| compound | symmetry | theory | remark | CBM effective mass [m0] |
|---|---|---|---|---|
| Ba₂SnPbO₆ | R3, rhombohedral | DFT-r2SCAN | - | 0.47 |
| BaAg2SiSTe3 | Cm | r²SCAN+rVV10 | - | 0.46 |
| In₂S₂Se | R3̄m, rhombohedral | r²SCAN+D3(BJ) | - | 0.25 |
| Hf2ZrPtS8 | C2/m | DFT-PBEsol | doubtful: the gap is so narrow that the bands may be inverted | 0.41 |
| In₂Al₄As₃PSb₂ | C2, monoclinic | TPSS | - | 0.09 |
| Na₂ZrBr₆ | Fm3̄m, cubic | DFT-r2SCAN | doubtful | 1.38 |
| ordered In₀.₅Ga₀.₅S | Pmn2₁, orthorhombic | r²SCAN+D4 | - | 0.37 |
| PoGa2Se4 | I4/m | DFT (LDA) | - | 0.20 |